Within RPA@r²SCAN, Zn2GeO4 (I-42m) is found to have an E_f of -1.8 eV per atom.

Cd3HgSb4As4 (R3m) was studied in GGA-PBEsol, where its E_f equals 0.1 eV per atom.

Hf2WIn (P4/mmm) was studied in optB86b-vdW, where its E_f equals -0.1 eV per atom.

Mg2Cd3ZnS6 (C222) was studied in GGA-PBEsol, where its E_f equals -0.9 eV per atom.